DFT results

Q: What does r²SCAN+rVV10 give for the reaction O-Fe(C5H5)* + N2H4 → O-Fe(NHNH2)* + CpH (co-reactant's ligand exchange; following O-H* + FeCp2 → O-Fe(C5H5)* + CpH; the grafted Fe is bonded to one O and one OH of the surface) on α-cristobalite SiO2(101) with 4.9 Q3 silanols (single Si-OH) per nm² (1.63 nm² surface cell)?
A: The zero-point correction to the activation barrier (from the adsorbed state) is -0.17 eV, the zero-point correction to the transition-state energy (relative to the separated reactants) is -0.07 eV, the zero-point correction to the adsorption energy before reaction is 0.10 eV and the zero-point correction to the reaction energy (from the separated reactants to the separated products) is -0.01 eV.

Task: estimate the r²SCAN+rVV10 result for the reaction AlMe2* → AlMe* + Me* (further dissociation; following AlMe3 → AlMe2* + Me*; the grafted Al is bonded to two Si of the surface) on bare Si(100)-p(2×2) with asymmetric dimers (1.18 nm² supercell).
Answer: zero-point correction to the activation barrier -0.02 eV and zero-point correction to the reaction energy 0.05 eV

Task: estimate the r²SCAN+rVV10 result for the reaction NH3(g) → NH2* + H* (dissociative adsorption) at the two atoms of one dimer (bare Ge and bare Ge) on chlorine-passivated (2×1) reconstruction of the germanium (001) surface, outside the reaction site (2.56 nm² surface cell).
Answer: zero-point correction to the activation barrier (from the adsorbed state) -0.21 eV, zero-point correction to the transition-state energy (relative to the separated reactants) -0.07 eV, zero-point correction to the adsorption energy before reaction 0.14 eV and zero-point correction to the reaction energy (from the separated reactants to the product) -0.04 eV

Task: estimate the r²SCAN+rVV10 result for the reaction O-H* + SiCl4 → O-SiCl3* + HCl (first ligand exchange) on wurtzite ZnO(10-10) surface, hydroxylated to 3.0 terminal OH nm⁻² and 3.0 bridging OH nm⁻², with 3.0 H2O nm⁻² (1.34 nm² surface cell) (remark: the saddle covers only part of the step).
Answer: zero-point correction to the activation barrier (from an intermediate) -0.12 eV and zero-point correction to the transition-state energy (relative to the separated reactants) -0.09 eV